{"formula": "the reaction NH2NH* → NH2N* + H* on Mo(111)", "xc": "r2SCAN+rVV10//rev-vdW-DF2", "remark": "the same calculation in rev-vdW-DF2 missed its lab check", "activation barrier from the adsorbed reactant [eV]": 1.12}
{"formula": "Ru–C2H5 bond cleavage in adsorbed Ru(C2H5), giving Ru* + C2H5*, on Ru(10-15)", "xc": "rev-vdW-DF2", "remark": "this method missed its lab check", "activation barrier from the adsorbed reactant [eV]": 0.49}
{"formula": "SiOC(CF3)(CHC(CF3)(O))* → hfac* + Si* on the Ir(111) surface", "case": "hfac: hexafluoroacetylacetonate", "xc": "RPBE//rev-vdW-DF2", "activation barrier from the adsorbed reactant [eV]": 0.59}
{"formula": "*Mo(NH3)F6 → *MoF6 + *NH3 on β-Mo2N(001) (Mo/N-terminated)", "xc": "RPBE//rev-vdW-DF2", "activation barrier from the adsorbed reactant [eV]": 0.84}
{"formula": "the reaction SiHF2* → SiF2* + H* on Rh(211)", "xc": "RPBE//rev-vdW-DF2", "remark": "the saddle is mainly another motion than the bond's breaking", "activation barrier from the adsorbed reactant [eV]": 0.01}
{"formula": "hydrogen loss from adsorbed SiHCl3 (SiHCl3* → SiCl3* + H*) on the Si/Ti-terminated C54-TiSi2(131) slab with bulk axes a < b < c", "xc": "RPBE//rev-vdW-DF2", "remark": "further bonds break past the saddle", "activation barrier from the adsorbed reactant [eV]": 0.18, "energy of the transition state relative to the gas-phase reactant [eV]": 0.17}
{"formula": "elementary step SiH3SiH2* → SiH3* + SiH2* over the Si termination of hexagonal MoSi2(10-11)", "xc": "r2SCAN+rVV10//rev-vdW-DF2", "remark": "the same calculation in rev-vdW-DF2 missed its lab check; a bond is so stretched that an adsorbate may be little more than its pieces; further bonds break past the saddle", "activation barrier from the adsorbed reactant [eV]": 0.37}
{"formula": "splitting of chemisorbed CH2OH into adsorbed CHOH and a hydrogen adatom on Si-terminated NiSi2(111)", "xc": "rev-vdW-DF2", "remark": "this method missed its lab check", "activation barrier from the adsorbed reactant [eV]": 1.45}
{"formula": "splitting of chemisorbed HCN into adsorbed CH and a nitrogen adatom on Al-terminated Al3Ta(110)", "xc": "r2SCAN+rVV10//rev-vdW-DF2", "remark": "the same calculation in rev-vdW-DF2 missed its lab check", "activation barrier from the adsorbed reactant [eV]": 0.65, "energy of the transition state relative to the gas-phase reactant [eV]": -0.73}